Simulation summary

compound	space group	case	functional	remark	surface energy γ [J/m²]
V$_3$Ru$_4$Ni	I4/mmm, tetragonal	(1 0 0)-oriented surface, 4.2 Å thick film	r2SCAN+rVV10	-	2.95
Co$_4$Pd	R-3m, rhombohedral	(10-11)-oriented surface, 8.8 Å thick film	MEAM (force field)	-	2.06
Mn$_6$Ge$_2$P	P-62m, hexagonal	(10-10)-oriented surface, 5.5 Å thick film	HSE06 hybrid DFT	doubtful: it includes the strain energy of another functional's geometry	1.23
high-pressure UO$_3$	-	(1 0 0)-oriented surface, 10.4 Å thick film	r2SCAN meta-GGA	-	0.74
Ta$_{11}$W	Cmmm, orthorhombic	(0 1 0)-oriented surface, 13.9 Å thick film	r2SCAN meta-GGA	-	2.61
LiO	P-6m2, hexagonal	(11-20)-oriented surface, 9.3 Å thick film	PET-MAD-S 1.6 (machine-learned potential)	-	1.04
CsBH$_4$	F-43m, cubic	(1 1 0)-oriented surface, 12.8 Å thick film	DFT (PBEsol)	-	0.18
Y$_2$NBi	P4/nmm, tetragonal	(1 0 0)-oriented surface, 6.8 Å thick film	HSEsol	doubtful: it includes the strain energy of another functional's geometry	1.25